formula, space group, method, result
HfSnPt2Te8, C2/m, r2SCAN+rVV10, density 8.325 g/cm³; mean distance to the nearest neighbour 2.795 Å; lattice constant a 24.63 Å; lattice constant b 4.027 Å; lattice constant c 7.159 Å; β of the conventional cell 106.3 °
NiCo3, P4/mmm, DFT-LDA, net magnetic moment 1.38 μB/atom